crystal, functional, remark, result
BaGeO3(001) [P2_12_12_1] with a SiSe2(100) [Ibam] overlayer, r2SCAN+rVV10, -, W_sep 0.207 J m⁻²; smallest cross-interface atomic separation 3.06 angstrom; interface dipole potential 0.185 eV
"CdAs2O6(10-10) [P-31m] grown on Mg2SiO4(010) [Pnma], fit 2", r2SCAN+rVV10 with HSE06 band edges, -, ΔE_v (film relative to the substrate) 0.301 eV; ΔE_c (film relative to the substrate) -2.26 eV
bilayer with ZrS3 on top of GaSe, r2SCAN+rVV10, -, interface binding energy 14.2 meV Å⁻²; separation between the two sheets 3.49 angstrom; interface dipole energy -0.00345 eV
Be on AlGaAs2(110), r2SCAN with HSE06 band edges, this method failed a lab check: a barrier's change between two contacts on one III–V crystal; this method failed a lab check: a barrier's change between two nitrides or other such compounds on Si or Ge, n-SBH 0.642 eV; p-SBH 1.10 eV
Mg4Nb2O9(0001) [P-3c1] grown on BeSe(110) [F-43m], r2SCAN+rVV10 with HSE06 band edges, -, ΔE_v (film relative to the substrate) -0.906 eV; ΔE_c (film relative to the substrate) 1.00 eV
"AlN(10-10) [P6_3mc] with a TiSe2(0001) [P-3m1] overlayer, fit 3", r2SCAN+rVV10, -, smallest cross-interface atomic separation 2.55 angstrom; interface dipole potential 0.276 eV
Ama2 Sr2GeSe4(100) on Fm-3m MgS(100), r2SCAN+rVV10 with HSE06 band edges, -, ΔE_v (film relative to the substrate) 0.187 eV; ΔE_c (film relative to the substrate) -1.01 eV
Co(0001)/thortveitite-structured Y2Si2O7(110) stack, r2SCAN+rVV10 with HSE06 band edges, -, n-SBH 2.50 eV